First-principles data

1. Pd2Si (P-62m), dissolved Mg, rich limits set by the pure elements or spontaneous vacancies, ignoring other compounds: optB86b-vdW on r2SCAN geometries (remark: the same calculation in r2SCAN missed its lab check; this route is in doubt) Pd-rich equilibrium activation enthalpy of diffusion via V_Pd, with its most stable site as the zero of energy 4.69 eV, activation energy for Pd-vacancy-mediated diffusion at equilibrium under Si-rich conditions, referenced to the most stable site 1.86 eV